First-principles data

Crystal & Case & Theory & Remark & Harmonic frequency [1/cm] \\
\hline
α-cristobalite SiO2(101) with 4.9 single silanols per nm² & band of the O-H stretch of hydrogen-bonded OH bonded to Hf (mixed with the O-H stretch of weakly hydrogen-bonded OH bonded to Si; one mode per cell) at the reacting site after the step O-HfBr3* + H2O → O-HfBr2(OH)* + HBr (earlier: HfBr4 binds at O-H and loses Br as HBr), 1.6 nm² cell & rev-vdW-DF2 & such values missed their lab check in r2SCAN+rVV10; the product may have lower forms & 3489 \\